Simulation summary

An indium vacancy paired with zirconium replacing indium in bixbyite In2O3 (charge -1, spin 1/2, on the In site with 6 O at a mean 2.18 Å and the In site with 6 O at a mean 2.19 Å, about C1 symmetry, nucleus: In with 6 O at 2.10 to 2.27 Å, 2.22 Å from the atom with the most spin) was studied in HSE06 (remark: this charge is never the stable one; the isotropic part lacks core polarization), where its isotropic ¹¹⁵In hyperfine coupling a equals -72.2 MHz and its axial ¹¹⁵In hyperfine coupling b (A∥ = a + 2b) equals -2.58 MHz.